Simulation summary

Se impurity on the N site at the Pt(311)/GaN(10-10) interface, 0.67×10¹⁴ atoms/cm² by r²SCAN (remark: the reference site may not be converged; an idealized interface; this method failed its lab check on Si and Ge) => ΔE_seg (GaN bulk → interface) -2.20 eV
Al on the shared Ge/Si sublattice at the interface of NiSi0.5Ge0.5(010) with Si0.5Ge0.5(001), 1.62×10¹⁴ atoms/cm² by HSE (remark: an idealized interface; the same calculation in r2SCAN failed its lab check) => ΔE_seg (Si0.5Ge0.5 bulk → interface) -1.54 eV, ΔE_seg (NiSi0.5Ge0.5 bulk → interface) 0.00 eV, E(dopant in NiSi0.5Ge0.5) − E(dopant in Si0.5Ge0.5) -1.54 eV, Δφ_Bn, doped minus clean interface 0.03 eV
As in place of Si at the interface of TiC(111) on 4H-SiC(000-1), 0.76×10¹⁴ per cm² by r²SCAN (remark: a nearly equal site gives another shift; the reference site may not be converged; an idealized interface; this method failed its lab check on Si and Ge) => segregation energy from bulk 4H-SiC -0.25 eV
As-doped NiSi(100)/Si(111) interface (As on Si site), 1.3×10¹⁴ atoms/cm² by r²SCAN (remark: a nearly equal site gives another shift; the contact is strongly strained; the reference site may not be converged; an idealized interface; this method failed its lab check) => E_seg (from bulk Si) -0.51 eV, ΔE_seg (NiSi bulk → interface) -0.64 eV, relative solute energy in bulk NiSi (solute in bulk Si taken as zero) 0.12 eV
Na interstitial at the interface between Ge and the Si(001) substrate, 1.69×10¹⁴ atoms/cm² by HSE => E_seg (from bulk Si) -0.28 eV, E_seg (from bulk Ge) -0.07 eV, transfer energy from bulk Si to bulk Ge -0.22 eV
Al-doped TiSi(010)/Si(110) interface (Al on Si site), 1.59×10¹⁴ atoms/cm² by HSE (remark: the contact is strongly strained; the reference site may not be converged; an idealized interface; the same calculation in r2SCAN failed its lab check) => E_seg (from bulk Si) -1.60 eV, ΔE_seg (TiSi bulk → interface) -1.42 eV, relative solute energy in bulk TiSi (solute in bulk Si taken as zero) -0.18 eV
Ga in place of Si at the interface of SiO2 on Si(001), rough model, 0.42×10¹⁴ per cm² by r²SCAN (remark: an idealized interface; this method failed its lab check) => E_seg (from bulk Si) -0.12 eV
Te on the shared Ge/Si sublattice at the interface of NiSi0.5Ge0.5(10-1) with Si0.5Ge0.5(111), 0.94×10¹⁴ atoms/cm² by r²SCAN (remark: an idealized interface; this method failed its lab check) => ΔE_seg (Si0.5Ge0.5 bulk → interface) -2.32 eV, ΔE_seg (NiSi0.5Ge0.5 bulk → interface) -1.46 eV, Δφ_Bn, doped minus clean interface -0.04 eV
sulfur replacing silicon at the interface of C54 TiSi2(010) on Si(001), 1.35×10¹⁴ atoms/cm² by r²SCAN (remark: the contact is strongly strained; an idealized interface; this method failed its lab check) => E_seg (from bulk Si) -2.59 eV, segregation energy from bulk C54-TiSi2 -0.79 eV, dopant partitioning energy, C54-TiSi2 relative to Si -1.80 eV
S_Si at the NiSi(001)/Si(001) interface, 1.12×10¹⁴ atoms/cm² by HSE (remark: a nearly equal site gives another shift; the contact is strongly strained; the reference site may not be converged; an idealized interface; the same calculation in r2SCAN failed its lab check) => E_seg (from bulk Si) -2.32 eV, ΔE_seg (NiSi bulk → interface) -1.82 eV, relative solute energy in bulk NiSi (solute in bulk Si taken as zero) -0.50 eV
Mn_Al, Mn_Ga or Mn_In at the In0.5Al0.5As/In0.5Ga0.5As(001) interface, 1.44×10¹⁴ atoms/cm² by r²SCAN => ΔE_seg (In0.5Ga0.5As bulk → interface) 0.02 eV, ΔE_seg (In0.5Al0.5As bulk → interface) -0.10 eV, E(dopant in In0.5Al0.5As) − E(dopant in In0.5Ga0.5As) 0.12 eV
In on the shared Ge/Si sublattice at the interface of NiSi0.5Ge0.5(10-1) with Si0.5Ge0.5(111), 1.88×10¹⁴ atoms/cm² by r²SCAN (remark: an idealized interface; this method failed its lab check) => ΔE_seg (Si0.5Ge0.5 bulk → interface) -1.30 eV, ΔE_seg (NiSi0.5Ge0.5 bulk → interface) -0.65 eV, E(dopant in NiSi0.5Ge0.5) − E(dopant in Si0.5Ge0.5) -0.65 eV, Δφ_Bn, doped minus clean interface 0.10 eV
Te_Si at the TiN(001)/Si(001) interface, 1.35×10¹⁴ atoms/cm² by r²SCAN (remark: the reference site may not be converged; a lone dopant may differ; an idealized interface; this method failed its lab check) => E_seg (from bulk Si) -2.94 eV
Cu_i at the Al0.5Ga0.5As/GaAs(001) heterointerface, 1.56×10¹⁴ atoms/cm² by r²SCAN => ΔE_seg (GaAs bulk → interface) -0.23 eV, ΔE_seg (Al0.5Ga0.5As bulk → interface) 0.01 eV, E(dopant in Al0.5Ga0.5As) − E(dopant in GaAs) -0.24 eV
Ga in place of Ge or Si at the interface of NiSi0.5Ge0.5(010) on Si0.5Ge0.5(001), 1.62×10¹⁴ per cm² by HSE (remark: an idealized interface; the same calculation in r2SCAN failed its lab check) => ΔE_seg (Si0.5Ge0.5 bulk → interface) -1.07 eV, ΔE_seg (NiSi0.5Ge0.5 bulk → interface) -0.02 eV, E(dopant in NiSi0.5Ge0.5) − E(dopant in Si0.5Ge0.5) -1.05 eV, Δφ_Bn, doped minus clean interface 0.03 eV
Pt in place of Ni at the interface of NiSi2(001) on Si(001), 1.69×10¹⁴ per cm² by r²SCAN (remark: an idealized interface; this method failed its lab check) => ΔE_seg (NiSi2 bulk → interface) -0.13 eV, Δφ_Bn, doped minus clean interface -0.04 eV
NiSi(101) film on Si(111) substrate, Pt on the Ni site at the interface, 1.95×10¹⁴ atoms/cm² by HSE (remark: an idealized interface; the same calculation in r2SCAN failed its lab check) => ΔE_seg (NiSi bulk → interface) -0.22 eV, Δφ_Bn, doped minus clean interface -0.04 eV
Si in place of Ga or In at the interface of In0.25Ga0.75As on GaAs(001), 0.78×10¹⁴ per cm² by r²SCAN => ΔE_seg (GaAs bulk → interface) -0.06 eV, ΔE_seg (In0.25Ga0.75As bulk → interface) 0.05 eV
interstitial Li at the Ge/Si0.25Ge0.75(001) interface, 1.59×10¹⁴ atoms/cm² by r²SCAN (remark: the alloy is an ordered stand-in) => ΔE_seg (Si0.25Ge0.75 bulk → interface) 0.06 eV, E_seg (from bulk Ge) -0.03 eV, energy to move the impurity from the Si0.25Ge0.75 interior to the germanium interior 0.09 eV
Sb in place of Si at the interface of HfSi2(010) on Si(001), 0.42×10¹⁴ per cm² by r²SCAN (remark: the contact is strongly strained; an idealized interface; this method failed its lab check) => E_seg (from bulk Si) -0.78 eV, ΔE_seg (HfSi2 bulk → interface) 0.03 eV
Mg in place of Ga or In at the interface of In0.5Ga0.5P on GaAs(001), 0.78×10¹⁴ per cm² by r²SCAN => ΔE_seg (GaAs bulk → interface) -0.14 eV, ΔE_seg (In0.5Ga0.5P bulk → interface) -0.08 eV
Cl as an interstitial at the interface of TiGe2(010) on Ge(001), 1.24×10¹⁴ per cm² by HSE (remark: another sort of site lies lower; the contact is strongly strained; an idealized interface; the same calculation in r2SCAN failed its lab check) => E_seg (from bulk Ge) -3.04 eV, ΔE_seg (TiGe2 bulk → interface) -3.79 eV, relative solute energy in bulk TiGe2 (solute in bulk Ge taken as zero) 0.75 eV
Mn incorporated on Ga or In sites at the In0.25Ga0.75N/GaN(0001) heterojunction interface, 2.85×10¹⁴ atoms/cm² by HSE (remark: a nearly equal site gives another shift) => ΔE_seg (In0.25Ga0.75N bulk → interface) 0.03 eV, band offset shift (In0.25Ga0.75N − GaN) 0.14 eV
H interstitial at the Si(001)/SiO2 interface, dimer-containing model, 0.84×10¹⁴ atoms/cm² by r²SCAN (remark: an idealized interface; this method failed its lab check) => E_seg (from bulk Si) -0.69 eV, dopant-induced potential step at the SiO2/Si interface (positive when SiO2 bands rise relative to Si) -0.04 eV